First-principles data

1. the reaction Ru(cyclo[CH2CHCHCHCHCH])(CO)3* → Ru(CO)3* + cyclo[CH2CHCHCHCHCH]* on Al/Ru-terminated RuAl(110): r2SCAN+rVV10//rev-vdW-DF2 (remark: the same calculation in rev-vdW-DF2 missed its lab check; a ligand is bound by another atom than usual; an earlier saddle may be higher; the slab's lower magnetic state isn't used) barrier height from the adsorbed reactant to the transition state 0.40 eV
2. SiClCH2CHCH2* → CH2CHCH2* + SiCl* on the Ni/Si-terminated NiSi(010) surface (b < a < c): rev-vdW-DF2 (remark: this method missed its lab check) barrier height from the adsorbed reactant to the transition state 0.98 eV
3. CH3OH* dissociation into CH3* and OH* on O-precovered Ru(10-15) (8.9 O/nm²), surface cell area 1.35 nm²: RPBE//rev-vdW-DF2 (remark: the search may have missed a lower arrangement of the layer) barrier height from the adsorbed reactant to the transition state 1.82 eV, transition-state energy relative to the gas-phase reactant 1.45 eV, ΔΔE_TS (covered − clean, each vs. gas phase) 0.55 eV
4. Si2H6* → SiH3SiH2* + H* step on Si-terminated Mo3Si(110) at a N(CH3)2 precoverage of 3.7 nm⁻², surface cell area 1.35 nm²: rev-vdW-DF2 (remark: this method missed its lab check on clean surfaces' barriers; the layer rearranges into a higher form than its reference, and a lower one may exist; an adsorbate has partly split; an adsorbed state may be short-lived; the saddle has no imaginary mode on a rigid slab; the search may have missed a lower arrangement of the layer) barrier height from the adsorbed reactant to the transition state 0.19 eV
5. the reaction Ni(tmeda)Cl* → Ni(tmeda)* + Cl* on Si-terminated NiSi2(111), tmeda: tetramethylethylenediamine: RPBE//rev-vdW-DF2 barrier height from the adsorbed reactant to the transition state 0.16 eV
6. transfer of one chlorine atom from SiHCl3* to the surface, leaving SiHCl2*, on Co/Si-terminated CoSi(100) at an initial coverage of 20.5 Co* per nm², surface cell area 1.17 nm²: r2SCAN+rVV10//rev-vdW-DF2 (remark: the same calculation in rev-vdW-DF2 missed its lab check on clean surfaces' barriers; the energy of spin polarization is rev-vdW-DF2's; it may split as it lands; the slab's lower magnetic state isn't used; further bonds break past the saddle) barrier height from the adsorbed reactant to the transition state 0.16 eV
7. reaction Hf(N(CH3)2)3(Cp)* → Hf(CH3NCH2)(N(CH3)2)2(Cp)* + H* on Hf/N-terminated HfN(100): rev-vdW-DF2 (remark: this method missed its lab check) barrier height from the adsorbed reactant to the transition state 1.14 eV, transition-state energy relative to the gas-phase reactant -1.21 eV
8. reaction Ti(CH3)2Cp2* → Ti(cyclo[CCHCHCHCH])(CH3)2(Cp)* + H* on N/Ti-terminated TiN(100): RPBE//rev-vdW-DF2 (remark: the reactant is unbound in this method, so this means little; the top lies below the separated reactants or products) barrier height from the adsorbed reactant to the transition state 1.57 eV
9. the reaction Al(dmap)Cl2* → Al(dmap)Cl* + Cl* on Al/Cu-terminated θ-CuAl2(101), dmap: 1-dimethylamino-2-propoxide: RPBE//rev-vdW-DF2 barrier height from the adsorbed reactant to the transition state 0.32 eV, transition-state energy relative to the gas-phase reactant 0.03 eV
10. reaction Hf(cyclo[C(CH2)CHCHCHCH])(CH3O)(MeCp)(CH3)* → Hf(CH3O)(MeCp)(CH3)* + cyclo[C(CH2)CHCHCHCH]* on Si-terminated HfSi(210) (axes b < c < a): rev-vdW-DF2 (remark: this method missed its lab check; an adsorbate's ring lies on the surface, and has nearly left its metal) barrier height from the adsorbed reactant to the transition state 0.45 eV
11. loss of one H atom from adsorbed CH3CH(CH3)NCCH3 to the surface, forming CH3C(CH3)NCCH3* and H*, on Al-terminated Ni2Al3(10-11): r2SCAN+rVV10//rev-vdW-DF2 (remark: the same calculation in rev-vdW-DF2 missed its lab check) barrier height from the adsorbed reactant to the transition state 1.27 eV
12. CH3CH2OH* → CH3CHOH* + H* on Mo(110) precovered with 1.7 C6H6/nm², surface cell area 1.75 nm²: RPBE//rev-vdW-DF2 (remark: the reactant is unbound in this method, so this means little) barrier height from the adsorbed reactant to the transition state 0.89 eV
13. dissociation of adsorbed CH3CH2I into CH2CH2I* and H* on Ir(111) bearing 1.9 hexafluoroacetylacetonate per nm², 1.61 nm² cell, hfac: hexafluoroacetylacetonate: r2SCAN+rVV10//rev-vdW-DF2 (remark: the same calculation in rev-vdW-DF2 missed its lab check on clean surfaces' barriers) barrier height from the adsorbed reactant to the transition state 0.83 eV, transition-state energy relative to the separately adsorbed products 0.83 eV
14. hydrogen transfer from CH3C(O)CHCCH* to the Sc/Si-terminated ScSi(010) surface (c < a < b axis convention) to give CH2C(O)CHCCH* and H*: optB88-vdW//rev-vdW-DF2 (remark: the same calculation in rev-vdW-DF2 missed its lab check) barrier height from the adsorbed reactant to the transition state 1.02 eV
15. CH3CH2CHC(a) → CH3CHCHC(a) + H(a) on the Rh(100) facet: RPBE//rev-vdW-DF2 barrier height from the adsorbed reactant to the transition state 0.60 eV
16. splitting of H2* into 2 H* on Si-terminated TaSi2(10-12) with Cl precoverage of 9.2 per nm², surface cell area 1.53 nm²: r2SCAN+rVV10//rev-vdW-DF2 (remark: the same calculation in rev-vdW-DF2 missed its lab check on clean surfaces' barriers; the surface itself rearranges; the layer rearranges into a lower form than its reference; the layer has a lower arrangement that the search missed; counts from the reactant's rearranged layer; the top may be too high, as its layer is in a higher form than the reactant's; may include a further rebuilding of the surface; the layer is metastable; getting through the layer probably has a higher barrier) barrier height from the adsorbed reactant to the transition state 0.31 eV
17. surface reaction ZrCl3* → ZrCl2* + Cl* on aluminum-terminated D023-ZrAl3(110): rev-vdW-DF2 (remark: this method missed its lab check) barrier height from the adsorbed reactant to the transition state 0.39 eV
18. SiBr2CH3(a) → SiBrCH3(a) + Br(a) on the W(110) facet: RPBE//rev-vdW-DF2 (remark: further bonds break past the saddle; the top lies below the separated reactants or products) barrier height from the adsorbed reactant to the transition state 0.03 eV
19. reaction SiN(CH3)2* → N(CH3)2* + Si* on Mo/Si-terminated tetragonal MoSi2(110): RPBE//rev-vdW-DF2 barrier height from the adsorbed reactant to the transition state 0.61 eV
20. Si3H8* → SiH3SiH2SiH2* + H* on the Si-terminated tetragonal WSi2(112) surface with 4.8 CH3/nm² preadsorbed, surface cell area 1.24 nm²: optB88-vdW//rev-vdW-DF2 (remark: the same calculation in rev-vdW-DF2 missed its lab check on clean surfaces' barriers) barrier height from the adsorbed reactant to the transition state 0.89 eV, transition-state energy relative to the separately adsorbed products 0.73 eV, transition-state energy relative to the gas-phase reactant 0.37 eV, ΔΔE_TS (covered − clean, each vs. gas phase) 0.66 eV
21. reaction AlH(CH3)2* → AlH(CH3)* + CH3* on Al/Ni-terminated NiAl(110) precovered with 2.4 dmap per nm², 1.64 nm² cell, dmap: 1-dimethylamino-2-propoxide: r2SCAN+rVV10//rev-vdW-DF2 (remark: the same calculation in rev-vdW-DF2 missed its lab check on clean surfaces' barriers; the layer rearranges into a higher form than its reference, and a lower one may exist; an adsorbed state may be short-lived; the layer has a lower arrangement that the search missed) barrier height from the adsorbed reactant to the transition state 0.85 eV
22. reaction H2* → 2 H* on Si-terminated IrSi(011) (axes b < a < c) precovered with 12.7 H per nm², surface cell area 1.57 nm²: optB88-vdW//rev-vdW-DF2 (remark: the same calculation in rev-vdW-DF2 missed its lab check on clean surfaces' barriers; DFT didn't follow the whole path) barrier height from the adsorbed reactant to the transition state 0.19 eV, transition-state energy relative to the separately adsorbed products 0.48 eV, transition-state energy relative to the gas-phase reactant 0.11 eV
23. the reaction SiHCl3* → SiHCl2* + Cl* on Si-terminated PtSi(011) (axes b < a < c) precovered with 5.1 F per nm², 1.58 nm² cell: rev-vdW-DF2 (remark: this method missed its lab check on clean surfaces' barriers) barrier height from the adsorbed reactant to the transition state 1.72 eV, transition-state energy relative to the gas-phase reactant 1.38 eV
24. dissociation of adsorbed SiFI3 into adsorbed SiFI2 and adsorbed I on the Si-terminated (021) surface of ZrSi2 (c < a < b setting): rev-vdW-DF2 (remark: this method missed its lab check; the saddle is mainly another motion than the bond's breaking) barrier height from the adsorbed reactant to the transition state 0.01 eV, transition-state energy relative to the gas-phase reactant -0.81 eV
25. reaction Ta(NH3)Cp(CO)* → Ta(NH2)Cp(CO)* + H* on N-terminated ε-TaN(10-11): optB88-vdW//rev-vdW-DF2 (remark: the same calculation in rev-vdW-DF2 missed its lab check; the barrier may be too low, as DFT didn't follow the whole path) barrier height from the adsorbed reactant to the transition state 1.01 eV
26. decomposition of TiF2* to TiF* + F* over aluminum-terminated Al3Ti(110) with preadsorbed carbon (10.7 atoms/nm²), surface cell area 1.4 nm²: optB88-vdW//rev-vdW-DF2 (remark: the same calculation in rev-vdW-DF2 missed its lab check on clean surfaces' barriers; the surface itself rearranges; the layer rearranges into a lower form than its reference; an adsorbed state may be short-lived; the layer has a lower arrangement that the search missed; the saddle has no imaginary mode on a rigid slab; counts from the reactant's rearranged layer; the top may be too high, as its layer is in a higher form than the reactant's; may include a further rebuilding of the surface; the saddle is mainly another motion than the bond's breaking) barrier height from the adsorbed reactant to the transition state 0.69 eV